Calculated properties

* WOCl4 adsorbate on a clean TiN(100) substrate, molecular adsorbate, areal density 0.86 nm⁻²: rev-vdW-DF2 minimum O-Ti distance between adsorbate O and surface Ti 2.04 Å